Simulation summary

crystal	space group	method	result
Cu2Au6In	No. 12	r2SCAN meta-GGA	CIELAB lightness L* 84; color coordinate a* 8; b* coordinate in CIELAB colour space 11; chroma C* 13
PrTa3O9	P21/m	r2SCAN meta-GGA	heat of formation -3.29 eV/atom